Simulation summary

| compound | symmetry | system | theory | remark | total magnetic moment per atom [μB per atom] | experiment |
|---|---|---|---|---|---|---|
| MnCo2Ga3 | P4/mmm | -3.6% biaxial strain in the (110) plane, other dimensions held | hybrid DFT (HSE06) | - | 0.57 | - |
| cubic Fr₂MoAuI₆ | Fm3̄m, no. 225 | - | DFT-PBEsol | - | 0.30 | - |
| tetragonal ordered MnIn₀.₅Al₀.₅ | P4/mmm, no. 123 | - | SCAN+rVV10 | - | 1.71 | - |
| perovskite RbVF₃ | - | - | WC | - | 0.00 | - |
| MnIrCoPb | F-43m | at 12 GPa | hybrid DFT (HSE06) | - | 1.40 | - |
| ilmenite-type MnNiO₃ | R3̄, no. 148 | biaxially strained by -3% in the (0001) plane, cell otherwise fixed | vdW-DF-cx | - | 0.20 | unstrained MnNiO3 (ilmenite, R-3): saturation moment per atom 0.14 μB (approximate, per formula unit) |
| rhombohedral Na₃MnH₆ | R3̄, no. 148 | (112̄0) in-plane biaxial strain of -3.6% | hybrid DFT (HSE06) | - | 0.20 | - |
| orthorhombic Fe₂InB₂ | Cmmm, no. 65 | - | DFT (LDA) | not the ground state | 0.34 | - |
| Ruddlesden-Popper Sr₂MnO₄ | - | (100) in-plane biaxial strain of +1.2% | DFT-PBEsol | not the ground state | 0.43 | - |
| Ti3Co2Ag | P4/mmm | - | DFT-PBEsol | - | 0.31 | - |
| orthorhombic CuGeO3 | Pmma | -1.5% uniaxial strain along [010] | HSE06+D3(BJ) | not the ground state | 0.20 | - |
| tetragonal FePd₂Cu | P4/mmm, no. 123 | +1.5% strain along the [001] axis, no transverse cell relaxation | DFT-PBEsol | - | 0.87 | - |
| tetragonal Co₂CrSe₄ | P4̄2m, no. 111 | - | vdW-DF-cx | - | 0.28 | - |
| Sr3Fe2O5 | Immm | - | DFT (r2SCAN) | - | 0.74 | - |
| orthorhombic Ta₆Cr₂FeCo₃ | Immm, no. 71 | - | hybrid DFT (HSE06) | - | 0.45 | - |
| cubic TaRhCo₄ | F4̄3m, no. 216 | - | hybrid DFT (HSE06) | - | 1.27 | - |
| CoPdCu2N | P4/mmm | -1.5% biaxial strain in the (001) plane | DFT-PBEsol | - | 0.29 | - |
| tetragonal LiCo₂GaS₄ | I4̄2m, no. 121 | - | hybrid DFT (HSE06) | - | 0.00 | - |
| tetragonal Mn₃Co₄Si | I4/mmm, no. 139 | - | DFT (LDA) | - | 1.62 | - |
| α′-CoFe | - | biaxially strained by +2.4% in the (110) plane, cell otherwise fixed | hybrid DFT (HSE06) | - | 2.50 | unstrained CoFe (Pm-3m): saturation moment per atom 2.5 μB (0 K) |
| Zr3Pt6Fe2Co | C2/m | - | DFT (r2SCAN) | - | 0.43 | - |
| TiCoIrAl | Pmmm | on the lattice of TiCoNiAl | DFT-PBEsol | - | 0.14 | - |
| trigonal TiZr₂MoN₄ | P3m1, no. 156 | in the unit cell of TiNb₂MoN₄ | MS-B86bl | - | 0.08 | - |
| cubic MgHfCoGa | F4̄3m, no. 216 | in the unit cell of MgHfRhGa | DFT-PBEsol | - | 0.11 | - |